Formula	Space group	System	Theory	Remark	Result
zinc-blende gallium phosphide	F-43m	substitutional Ru impurity at the Ga site, charge -1, spin 1, about C3v symmetry, nucleus: Ga with 4 P at 2.37 to 2.38 Å, 3.84 Å from the atom with the most spin, mean of 3 alike	PBEsol on HSE06 geometries	the ground state is unsure; the isotropic part lacks core polarization	isotropic ⁶⁹Ga hyperfine coupling a 67.3 MHz; axial ⁶⁹Ga hyperfine coupling b (A∥ = a + 2b) 2.08 MHz
a-InGaZnO (In:Ga:Zn = 10:1:1)	-	Ga atom (neighbours O at 1.87, 1.91 and 1.93 Å; H at 1.55 Å; nearest metal In at 3.04 Å; 1.55 Å from the defect) at an O vacancy holding one H (charge -1; as H on metal; the missing O was bonded to 2 In and 1 Ga; nearest metals In at 1.6 Å, In at 2.1 Å, Ga at 2.4 Å, Zn at 3.6 Å and In at 3.9 Å)	HSE06 ΔSCF on r²SCAN geometries	not checked against measurements; a learned potential made the glass; it may ionize in a larger cell; metals trap two of the electrons, and in HSE06 such forms are almost never as stable as charge +1; without the cell's charged background, about 0.2 eV higher per unit of positive charge	core-level Ga 2p binding-energy shift (relative to its element's mean in the defect-free film) 0.27 eV
atomic H adsorbed on Si-terminated CoSi2(111) precovered with 0.7 iPr-dad per nm²	-	1.49 nm² cell, iPr-dad: 1,4-diisopropyl-1,4-diazabutadiene	rev-vdW-DF2	this method missed its lab check on clean surfaces	formation energy (against H2(g)) -0.34 eV
tetragonal HfSiO₄ (hafnium silicate)	I4₁/amd	substitutional vanadium impurity at the Hf site, charge -1, spin 1, about Cs symmetry, nucleus: O with 1 Si at 1.62 Å, 1 V at 2.10 Å and 1 Hf at 2.22 Å, 2.1 Å from the atom with the most spin, mean of 2 alike	r²SCAN on HSE06 geometries	in a test radical the isotropic part was over 25% off the all-electron value	isotropic ¹⁷O hyperfine coupling a 2.56 MHz; axial ¹⁷O hyperfine coupling b (A∥ = a + 2b) -1.01 MHz
silicon dangling bond back-bonded to three silicon atoms near the interface of SiO₂ with Si(001) (model #3)	-	0.8 Å into the Si from interface 2, total charge 0, reaction: Si• + HF → Si-F + H	RPBE	one path at one site in one model; not checked against measurements	reaction energy from separated reactants to separated products 0.74 eV
alpha-cristobalite SiO₂ (101) surface carrying 4.9 × 10¹⁴ single silanols/cm²	-	band of the Hf-O stretch of OH bonded to Hf and Ti (mixed with the Hf-O stretch of O bonded to Hf and Ti; skeletal bend at Ti bonded to three Cl and two O; one mode per cell) at the reacting site after the step Hf-O-H* + TiCl4 → Hf-O-TiCl3* + HCl (earlier: HfCl4 binds at O-H and loses Cl as HCl, then H2O replaces the grafted group's Cl with OH, releasing HCl (three times)), A_cell = 1.6 nm²	DFT (PBEsol)	such values missed their lab check in r2SCAN+rVV10; the product may have lower forms	harmonic wavenumber 540 cm-1
thermal ALD of rhodium on the (211) surface of Rh from (methylcyclopentadienyl)(1,3-cyclohexadiene)rhodium, then O₂, then H₂	-	doses: 10 Pa for 2 s then 100 Pa for 10 s then 100 Pa for 10 s, with 5 s purges, chd: 1,3-cyclohexadiene	a mean-field microkinetic model on rev-vdW-DF2 (worse than guessing on published processes)	this model missed its lab check; every site acts as a step edge in the model; the precursor already loosens a ligand as it lands; the model has no sink for the precursor's carbon, so any that stays limits growth; by-products leave only because the model's crowding weakens their binding; self-limited growth; growth that counts as self-limited may still rise with the dose	net Rh growth per cycle (300 °C) 29 atoms/nm²
a-InGaZnO (In:Ga:Zn = 4:1:1)	-	In atom (neighbours O at 2.09, 2.11, 2.16 and 2.25 Å; H at 1.77 Å; nearest metal In at 3.21 Å; 1.77 Å from the defect) at interstitial H (charge -1; as H on metal; nearest metals In at 1.8 Å, Zn at 2.0 Å, In at 2.6 Å, Ga at 3.0 Å and Ga at 3.2 Å)	DFT (r2SCAN)	not checked against measurements; a learned potential made the glass; usually not the lowest form at this charge; without the cell's charged background, about 0.2 eV higher per unit of positive charge; with the core hole its sign may differ	initial-state In 1s binding-energy shift (relative to its element's mean in the defect-free film) 0.39 eV; initial-state In 1s binding-energy shift (relative to the same atom without the defect) 0.38 eV
β-silicon nitride	-	substitutional Hf impurity at the Si site complexed with the N vacancy, 3-fold Si-coordinated N site, mean distance 1.73 Å, total magnetic moment 0 μB for q = +1 and 1 μB for q = 0	DFT (r2SCAN)	such energies were too low in their lab check	vertical emission energy if radiative (electron capture at charge +1) 2.63 eV; vertical photoionization energy (electron release from charge 0) 4.22 eV; vertical emission energy if radiative (hole capture at charge 0) 0.77 eV; vertical photoionization energy (hole release from charge +1) 2.36 eV
amorphous In-Ga-Zn oxide (In:Ga:Zn = 1:2:1)	-	Ga atom (bonded to 4 O; 2.88 Å from the defect) at interstitial H (charge -1; as H on metal; nearest metals Ga at 1.6 Å, Ga at 2.7 Å, Ga at 2.9 Å, Zn at 3.2 Å and Zn at 3.4 Å)	DFT (r2SCAN)	not checked against measurements; a learned potential made the glass; usually not the lowest form at this charge; without the cell's charged background, about 0.2 eV higher per unit of positive charge; with the core hole its sign may differ	initial-state Ga 1s binding-energy shift (relative to its element's mean in the defect-free film) 0.27 eV; initial-state Ga 1s binding-energy shift (relative to the same atom without the defect) 0.09 eV
pristine TiN(100)	-	one impact of a neutral 25 eV H atom, along the normal, targeting a point 0.1 Å from the highest Ti, on a line 0.10 Å from Ti 0.2 Å under the top and 0.10 Å from N 2.2 Å under the top, slab at 0 K, depths under the host's highest atom (negative = above)	r²SCAN molecular dynamics	the pseudopotentials make the closest collision's repulsion too high; one trajectory, not a mean; leaves out the loss to the electrons, which may be larger	depth of the projectile (at 5.5 fs) -1.51 Å; depth of the projectile (at 6.4 fs) -2.10 Å
amorphous indium gallium oxide with an atomic In:Ga ratio of 1:1	-	O atom (bonded to 2 In and 1 Ga at 1.81 to 2.10 Å), quenched sample no. 7, free of defects	HSE06 on r²SCAN geometries	such values missed their lab check; a learned potential made the glass	quadrupole coupling C_Q of ¹⁷O 5.17 MHz
the reactant complex of the gas-phase ligand exchange NiCl2 + Al(C2H5)3 → Ni(C2H5)Cl + Al(C2H5)2Cl	-	triplet	ωB97X-D3(BJ)	-	Ni-Cl distance (bond that the reaction breaks) 2.18 Å; Ni-Cl Mayer bond order (bond that the reaction breaks) 0.59; Al-C distance (bond that the reaction breaks) 1.95 Å; Al-C Mayer bond order (bond that the reaction breaks) 1.07; Ni-C distance (bond that the reaction forms) 3.38 Å; Ni-C Mayer bond order (bond that the reaction forms) 0.00
reactant complex (RC) for the ligand-exchange reaction WHBr₄ + BH₃ → WH₂Br₃ + BH₂Br in the gas phase	-	in the doublet electronic state	ωB97X-D3(BJ) (ωB97X-V for some structures)	-	entropy at 298 K and 1 bar relative to the separated reactants -149.1 J/(mol K)
bare Cu(111)	-	C atom (bonded to 3 H and N; one of 3 alike) of intact adsorbed AlH3(NMe3), coverage 1.14 per nm²	r²SCAN ΔSCF on r²SCAN+rVV10 geometries	its lab check passed, but had no case like this; at best metastable, as a reacted form is lower; the hole is probably overscreened in this small cell; a charge-transfer final state, so the main line may lie higher	core-level C 1s binding energy (from the Fermi level, calibrated to one measured line) 287.24 eV
fourth intermediate in the aqueous cleavage of the Si-O bond of SiF3-OSiH3 (a cluster model of SiO2) by H3PO4	-	4 further explicit waters, etchant at 1 mol/L, associative path; at this point: adduct	B3LYP-D4/C-PCM	-	Si-O distance (bond to the leaving group) 1.910 Å
elementary step *SiFI₂ → *SiFI + *I on the Ni/Si-terminated (010) facet of NiSi in the cell setting with b < a < c	-	-	optB88-vdW//rev-vdW-DF2	the same calculation in rev-vdW-DF2 missed its lab check	activation barrier from the adsorbed reactant 0.08 eV
structurally amorphous W₄₅Si₃₀C₂₅	-	simulated melt quench, clamped nuclei	LDA + Kubo-Greenwood on PBEsol geometries	the same calculation in r2SCAN missed its lab check on glasses; some light atoms bonded to each other; not fully relaxed; a learned potential made the glass	residual resistivity 219 μΩ cm
rhombohedral ZnInGaO₄ (indium gallium zinc oxide)	R3m	substitutional Ag impurity at the Zn site, ordered cell, q = +1, no phonon-electron scattering, n_def = 1e20 cm⁻³, isotropic average	r²SCAN + T-matrix and Boltzmann transport	this method missed its lab check on dopants that give free carriers; the defect's scattering is probably a little low; the real, disordered material conducts heat much less well	lattice thermal conductivity at 200 K 29.0 W/(m K); lattice thermal conductivity at 400 K 13.5 W/(m K); lattice thermal conductivity at 600 K 8.92 W/(m K)
hydroxylated monoclinic HfO2(-111), with 2.3 terminal OH and 2.3 bridging OH per nm²	-	band of the bend of OH bonded to Hf (one mode per cell) at the reacting site before the step O-H* + SiH3(NSi2H6) → O-SiH3* + disilazane, 1.3 nm² cell	rev-vdW-DF2	not checked against measurements	infrared intensity (per cell, field normal to the surface) 21 km/mol
gas-phase dissociative electron attachment e⁻ + Zr(NCO)(NMe2)3 → Zr(NMe2)3 + NCO⁻	-	-	PBE0-D3(BJ)//ωB97X-D3(BJ)	not checked against measurements	thermochemical threshold energy at 0 K 1.97 eV
Si₃H₈ on Si-terminated C54 TiSi₂(111) with preadsorbed C₆H₆ (1.7 nm⁻²)	-	lateral cell area: 1.82 nm²	rev-vdW-DF2	a pose with a barely broken bond is lower; an adsorbed state may be short-lived; it may split as it lands	net Bader charge on the adsorbate -0.09 e; work function change on adsorption -0.03 eV; highest harmonic wavenumber of the adsorbate 2150 cm-1
amorphous Ga-Zn oxide (Ga:Zn = 1:1)	-	O atom (bonded to 1 Ga and 2 Zn at 1.79 to 1.99 Å), defect-free, quenched sample 3	HSE06 on r²SCAN geometries	such values missed their lab check; a learned potential made the glass	quadrupole coupling C_Q of ¹⁷O 3.84 MHz
polar orthorhombic Hf₀.₅Zr₀.₅O₂(001) thin film (space group Pca2_1) with silicon-terminated CoSi₂(001) top and bottom electrodes shorted together	-	8 cation planes thick, ordered alloy, fluorite-type CoSi2 strained to fit the film, abrupt single-domain model, polarization counted from cubic fluorite, with 1/2 O added and 1/2 H added for each outermost cation at its top interface, polarized away from the top interface	TASK on r²SCAN+rVV10 geometries	not checked against measurements; the electrode is strained by up to 5.1%; an electrode reconstructed	shift of the top interface's electron barrier from the stoichiometric interface's 1.02 eV